crystal & space group & system & theory & a-axis lattice constant [angstrom] & c-axis length [angstrom] & density ρ [g/cc] & average nearest-neighbor distance ⟨d_NN⟩ [angstrom] & minimum first-shell distance around S [angstrom] & longest S–neighbour distance in the first coordination sphere [angstrom] \\
\hline
Hf4SnS3Se7 & P3m1 & -0.8% uniaxial strain along [1-100] & HSE06+D3 & 3.691 & 31.34 & 6.623 & 2.609 & 2.534 & 2.580 \\